K3BiTe4 in No. 217 was studied in DFT-r2SCAN, where its calculated band gap Eg equals 0.00 eV.